DFT results

At the PBE level, Pb₂ZrSnO₆ (Pmm2) shows a calculated smallest direct gap of 2.759 eV.
At the PBE+D3 level, CuAu-ordered InGaP2 (P-4m2) shows a volume of 23.3 Å³/atom.
At the WC level, PbS (P6₃/mmc) shows a hole mass (harmonic mean over directions) of 0.277 m_e. Measurements on PbS (Fm-3m) find a hole mass of 0.1 m_e (approximate).
At the LDA level, an isolated sheet of Zr₄S₄Te₃Se shows a work function of 5.09 eV.